Computed values

Within r2SCAN+rVV10, wurtzite GaN with Zn on 4.17% of the cation sites and Ti on 4.17% of the cation sites (stress-free, one quasi-random Ga44Zn2Ti2N48 cell, uniform polarization reversal through the layered hexagonal structure) is found to have a mean travel of the anions relative to the cations of 1.272 Å and an effective charge of an anion over its travel of -2.97 e.
An O atom (bonded to C, and to Zn of the surface) of intact adsorbed dicobalt hexacarbonyl tert-butylacetylene on bare amorphous InGaZnO4 (coverage 0.86 per nm²) was studied in r2SCAN+rVV10 (remark: one small patch, and a learned potential made the glass), where its bond length O-C equals 1.16 Å, its bond length O-Zn (to the surface) equals 2.25 Å and its height above the adsorbate-free surface's top heavy atom equals 0.4 Å.
atomic nitrogen adsorbed as a layer on Co/Si-terminated CoSi(100) (surface cell area 1.17 nm²) was studied in optB88-vdW//rev-vdW-DF2 (remark: not checked against measurements; the surface itself rearranges; at best metastable in rev-vdW-DF2; lies above a mixture of thinner and denser layers in rev-vdW-DF2; may be far too high, as forms that rebuild the surface were set aside), where its mean formation energy per adsorbate (10.2 per nm², against N2(g)) equals 0.03 eV and its mean formation energy per adsorbate (11.9 per nm², against N2(g)) equals 0.04 eV.
HfCl4 adsorbed on hydroxylated bixbyite In2O3(111), with 3.4 bridging OH per nm² (coverage 0.56 per nm², intact) was studied in RPBE-D3//r2SCAN+rVV10 (remark: not checked against measurements; at best metastable, as a reacted form is lower in r2SCAN+rVV10; a bond of the surface opens), where its adsorption energy (negative if bound) equals -2.12 eV.